Calculated properties

1. rutile chromium dioxide (P42/mnm), j: 0.2, double counting: following, bands: r2scan, kelvin: 600: r²SCAN+DMFT at 600 K with J = 0.2 eV relative resistivity variation (assumed scattering rate 1/τ → 0.1/τ) 23 %, paramagnetic PF (DMFT, 600 K) 0.7 μW/(cm K²), paramagnetic-state electron thermal conductivity at 600 K from dynamical mean-field theory 5.2 W m-1 K-1
2. LaCoGe (P-62m), u: 5.2, j: 0.65, double counting: fixed, bands: r2scan, kelvin: 600: r²SCAN+DMFT at 600 K with U = 5.2 eV, J = 0.65 eV and a fixed double counting relative resistivity variation (assumed scattering rate 1/τ → 0.1/τ) 61 %
3. NaNi4O5 (R-3m), double counting: following, bands: r2scan, kelvin: 600: r²SCAN+DMFT at 600 K relative resistivity variation (assumed scattering rate 1/τ → 0.1/τ) 10 %, paramagnetic-state electron thermal conductivity at 600 K from dynamical mean-field theory 2.0 W m-1 K-1
4. Mn4FeGe3N8 (P-4), double counting: fixed, bands: r2scan, kelvin: 600: r²SCAN+DMFT at 600 K with a fixed double counting relative resistivity variation (assumed scattering rate 1/τ → 0.1/τ) 1 %, paramagnetic PF (DMFT, 600 K) 0.1 μW/(cm K²), paramagnetic-state electron thermal conductivity at 600 K from dynamical mean-field theory 2.0 W m-1 K-1
5. Dy2Mn2BeB7 (Pmc21), double counting: fixed, bands: r2scan, kelvin: 600: r²SCAN+DMFT at 600 K with a fixed double counting relative resistivity variation (assumed scattering rate 1/τ → 0.1/τ) 26 %, paramagnetic-state electron thermal conductivity at 600 K from dynamical mean-field theory 4.4 W m-1 K-1
6. MnGe5Te6Se (R3m), u: 8.5, double counting: fixed, bands: r2scan, kelvin: 600: r²SCAN+DMFT at 600 K with U = 8.5 eV and a fixed double counting relative resistivity variation (assumed scattering rate 1/τ → 0.1/τ) 51 %
7. Ti6MnFe14Si7 (R-3): r²SCAN+DMFT at 600 K with a fixed double counting relative resistivity variation (assumed scattering rate 1/τ → 0.1/τ) 26 %, paramagnetic PF (DMFT, 600 K) 1.3 μW/(cm K²), paramagnetic-state electron thermal conductivity at 600 K from dynamical mean-field theory 0.8 W m-1 K-1
8. triiron aluminide (I4/mmm), double counting: fixed, bands: r2scan, kelvin: 600: r²SCAN+DMFT at 600 K with a fixed double counting relative resistivity variation (assumed scattering rate 1/τ → 0.1/τ) 9 %, paramagnetic PF (DMFT, 600 K) 0.4 μW/(cm K²), paramagnetic-state electron thermal conductivity at 600 K from dynamical mean-field theory 9.8 W m-1 K-1